DFT results

Crystal  Space group  Theory  Average layer-to-layer distance [Å]
ordered GeS0.5Se0.5  P21/m  rVV10  5.490